formula	symmetry	system	theory	remark	result
Ru7Ni3	P-6m2	Co substituting for Ru (site 2 of 4), 4.76% Co	GGA-PBEsol	-	DOS within ~0.4 eV of E_F 1.175 states/eV per atom; electron spin polarization in an energy window around E_F -15.79 %; total magnetization of the cell 3.393 μB; largest on-site spin moment 0.554 μB
trigonal ordered Sn₀.₅Ge₀.₂₅Si₀.₂₅	P3̄m1, trigonal	neutral Ge_Sn defect (next to 1 Ge and 3 Sn), periodic cell with 32 atoms	DFT-LDA	-	DOS within ~0.4 eV of E_F 0.247 states/eV per atom
tetragonal barium tungstate	-	Cd_W defect, sublattice concentration 1/8	HSE	doubtful	calculated max. energy gap near E_F 3.104 eV
SrZnBiSb	C2/m	-	r²SCAN	-	length of lattice vector a 6.379 Å; unit-cell edge length b 6.379 Å; cell parameter along the c axis 11.87 Å
rhombohedral N₄VZr₃	R3̄m, rhombohedral	Bi_V defect, sublattice concentration 1/4	PBEsol+DMFT	-	long-time d-shell moment in the paramagnet (maximum over sites) 2.239 μB; largest equal-time local magnetic moment of any d shell 2.603 μB
tetragonal Al₄Ge₂RhY₂	I4/mmm, tetragonal	-	DFT-LDA	-	DOS within ~0.2 eV of E_F 0.286 states/eV per atom
orthorhombic As₂B₃InP₂	Amm2, orthorhombic	-	GGA-PBEsol	-	DOS within ~0.4 eV of E_F 0.076 states/eV per atom
orthorhombic Au₃Ba₂Cu	Fmmm, orthorhombic	neutral Vac_Ba defect (next to 10 Au and 2 Cu), vs. pure elements, 36 atoms/cell	HSE	doubtful: it includes the strain energy of another functional's geometry	formation enthalpy 2.92 eV
triclinic AlO₁₂Ti₇	P1, triclinic	-	r²SCAN	-	magnetization M 0.35 Bohr magnetons per atom
hexagonal Ag₂CaIn	P6₃/mmc, hexagonal	-	GGA-PBEsol	-	mean atomic volume 22.0 Å³/atom
PtSe2Br2	C2/m	sheet, 2 layers	HSE06+D3	-	mean nearest-neighbor separation 2.428 Å; thickness d from the bottommost to the topmost atom 11.90 Å; mean interlayer spacing ⟨d⟩ 7.238 Å
tetragonal GeMn₂Se₄(101) surface	I4̄2m, tetragonal	10.1 Å thick film	DFT-LDA	not the ground state	largest on-site spin moment 4.175 μB
trigonal AgAuIn₂Ni	P3m1, trigonal	-	BLYP	-	calculated band gap E_g 0.00 eV
TaMoN	P4/nmm	(110) surface, 10.8 Å film	SevenNet-l3i5 (machine-learned potential)	-	specific surface energy 2.26 J m-2
orthorhombic HfNb₂O₈Ti(100) surface	Cmm2, orthorhombic	10.1 Å thick film	HSE	-	DOS within ~0.2 eV of E_F 0.107 states/eV per atom; electron spin polarization in an energy window around E_F 79.78 %; largest on-site spin moment 0.689 μB
Nb3WC4	R-3m	-	r²SCAN	-	DOS within ~0.4 eV of E_F 0.363 states/eV per atom
orthorhombic Ge₅Se₅Sn₂Te₂	Imm2, orthorhombic	-	SCAN+rVV10	doubtful: it includes the strain energy of another functional's geometry	formation energy per atom -0.17 eV atom⁻¹
NaZrS2	R-3m	(11-20) surface, 9.1 Å film	optB88-vdW	-	WF 3.36 eV
orthorhombic Ge₂O₆Ti	C222, orthorhombic	-	GGA-PBEsol	-	density ρ 3.015 g/cm³; length of lattice vector a 5.412 Å; unit-cell edge length b 9.735 Å; cell parameter along the c axis 6.045 Å; Ti–neighbour distance averaged over the 4 closest atoms 1.798 Å
rhombohedral B₂CLa	R3̄m, rhombohedral	-	DFT-LDA	-	DOS within ~0.4 eV of E_F 0.303 states/eV per atom
tetragonal Pd₅Sc₄Y(101) surface	P4/mmm, tetragonal	6.5 Å thick film	HSE	doubtful: it includes the strain energy of another functional's geometry	specific surface energy 1.56 J m-2
Al₄Rh₅Zr	-	slab cut parallel to the (101) plane, around 9 Å in thickness, indices relative to the ordered structure's axes	optPBE-vdW	-	DOS within ~0.2 eV of E_F 0.429 states/eV per atom
Ca6Zn5Sn	Immm	-	SG4	-	mean atomic volume 24.5 Å³/atom
SrAlNbO5	C2/c	neutral Sr interstitial, 32-atom cell	r²SCAN	-	greatest distance moved by any host atom 1.468 Å